{"compound": "Ca3PtP2", "space_group": "Pnma", "method": "r²SCAN shifted to the HSE06 gap", "refractive index at long wavelengths": 3.60, "electronic permittivity": 13.0, "refractive index at 589 nm": 3.41, "birefringence at long wavelengths": 0.631, "birefringence at 589 nm": 0.986, "onset of direct absorption at 1 per μm [eV]": 0.60}
{"compound": "tetragonal Rb4RhAsCl12", "space_group": "P4/mmm", "method": "r²SCAN+rVV10", "plasma frequency [eV]": 0.79, "rms Fermi velocity [×10⁵ m/s]": 1.54, "resistivity times mean free path [×10⁻¹⁶ Ω m²]": 123, "lowest plasma frequency [eV]": 0.44, "highest plasma frequency [eV]": 0.92, "resistivity times mean free path along best axis [×10⁻¹⁶ Ω m²]": 91.0}
{"compound": "monoclinic Ba2P7I", "space_group": "P21/m", "method": "r²SCAN+rVV10 shifted to the HSE06 gap", "refractive index at 589 nm (at 20° from c)": 2.90, "refractive index at 589 nm (at 26° from a)": 2.92, "refractive index at 589 nm (along b)": 2.94}
{"compound": "triclinic C4H7N7O4", "space_group": "P-1", "method": "r²SCAN+rVV10", "calculated band gap [eV]": 1.91}